Calculated properties

gaseous Si(iBu)Cl2, name: dichloro(isobutyl)silicon / G0W0@ωB97X-D3(BJ)//ωB97X-D3(BJ) (remark: not checked against measurements) / binding energy of occupied level 1 (counted from the highest, with levels of like energy grouped): 8.5 eV / binding energy of occupied level 2 (counted from the highest, with levels of like energy grouped): 11.2 eV / binding energy of occupied level 3 (counted from the highest, with levels of like energy grouped): 11.5 eV / binding energy of occupied level 4 (counted from the highest, with levels of like energy grouped): 11.8 eV / binding energy of occupied level 5 (counted from the highest, with levels of like energy grouped): 12.1 eV / binding energy of occupied level 6 (counted from the highest, with levels of like energy grouped): 12.2 eV